With rev-vdW-DF2, we obtain for the reaction Rh(C2H4)(acac)* → Rh(acac)* + C2H4* on Rh(111) (acac: acetylacetonate) (remark: the saddle has no imaginary mode on a rigid slab) a breaking Rh-C bond distance at the TS of 2.89 angstrom, a net charge on the adsorbate at the saddle point (Bader partitioning) of -0.08 e and a zero-point vibrational energy correction to the forward reaction barrier of -0.03 eV.